First-principles data

| crystal | system | theory | d_avg(As–Cl) [Å] | d_avg(As–N) [Å] | d_avg(Si–N) [Å] | d_avg(Si–C) [Å] | min. intermol. As-Cl dist. [Å] | min. intermol. Cl-H dist. [Å] |
|---|---|---|---|---|---|---|---|---|
| solid C6H18AsCl2NSi2 (SMILES C[Si](C)(C)N([As](Cl)Cl)[Si](C)(C)C) | crystal of discrete molecules packed in P-1, 2 f.u. in the primitive cell | rev-vdW-DF2 | 2.283 | 1.826 | 1.791 | 1.878 | 3.37 | 2.69 |